Simulation summary

DFT-HSE06 predicts that orthorhombic Mn3P(001) surface (space group Cmcm, no. 63) (8.6-Å-thick slab) (remark: not the ground state) has a net magnetic moment μ of 3.0 μB per atom.
DFT-r2SCAN gives the Sb_Mo defect in A15 Mo3Ge (space group Pm-3n, no. 223) (substituted fraction x = 1/24) a cell parameter a of 4.962 Å, an average bond length at the dopant site (14 nearest neighbors) of 2.935 Å and a per-atom volume change ΔV/V0 of 1.700 %.
DFT-HSE06 predicts that tetragonal Sc2MoO6(001) surface (space group P4_2/mnm, no. 136) (4.6-Å-thick slab) has a mean NN distance of 1.913 Å, a film thickness measured between the outermost atomic centers of 2.810 Å and a smallest interatomic separation of 1.883 Å.
MACE-MPA-0 (machine-learned potential) predicts that tetragonal BaCuTe2 (space group P4/nmm, no. 129) has an atomic volume of 32 Å^3/atom.
DFT-HSE06 gives orthorhombic Al2NP (space group Pmc2_1, no. 26) a calculated E_gap of 1.3 eV.
DFT (LDA) gives orthorhombic Ta2Ru (space group Fmmm, no. 69) an atomic volume of 16 Å^3/atom.
DFT-HSE06 gives the Ge_Si defect (site 3 of 3) in monoclinic PtPdSi (space group Pm, no. 6) (substituted fraction x = 1/12) an average DOS within approximately ±0.4 eV of the Fermi level of 0.162 states/eV per atom.
LAK gives orthorhombic ordered AgZn2Al0.5Ga0.5O4 (space group Amm2, no. 38) (remark: doubtful) a harmonic mean of the directional hole effective masses of 2.811 mₑ.
PET-OMat-S (machine-learned potential) gives the neutral Si_Ti defect in hexagonal TiFeSi (space group P-62m, no. 189) (supercell size: 27 atoms, reference: pure elements) an E_f of 2.4 eV.
DFT (LDA) gives monoclinic Na5InS4(100) surface (space group P2_1/m, no. 11) (13.4-Å-thick slab) a calculated E_gap of 1.7 eV.
DFT (LDA) predicts that monoclinic RuRh2Pt6 (space group C2/m, no. 12) has an average DOS within approximately ±0.2 eV of the Fermi level of 1.619 states/eV per atom.
DFT-HSE06 predicts that the neutral Ge_As defect in tetragonal BaPd2GeAs (space group I4/mmm, no. 139) (30 atoms/cell) has an average DOS within approximately ±0.4 eV of the Fermi level of 0.332 states/eV per atom.
HISS gives hexagonal Sc6ZnTe2(10-10) surface (space group P-62m, no. 189) (13.3-Å-thick slab) (remark: doubtful: it includes the strain energy of another functional's geometry) an E_surf of 0.9 J/m^2.
DFT-r2SCAN gives Te substituting for Cd in CdIn2O4 (space group I41/amd) (1 in 4) a cell parameter a of 6.565 Å, a lattice constant c of 9.273 Å, an average bond length at the dopant site (4 nearest neighbors) of 2.376 Å and a per-atom volume change ΔV/V0 of 2.634 %.
optB86b-vdW gives rhombohedral InTeS2(10-10) surface (space group R-3m, no. 166) (4.4-Å-thick slab) a calculated E_gap of 0.0 eV.
DFT-HSE06 gives the (001) surface of orthorhombic molybdenum disilicide (MoSi2) (space group Pnma, no. 62) (4.2-Å-thick slab) a work function φ of 3.8 eV. In the lab, MoSi2 (I4/mmm) shows a work function of 4.73 eV.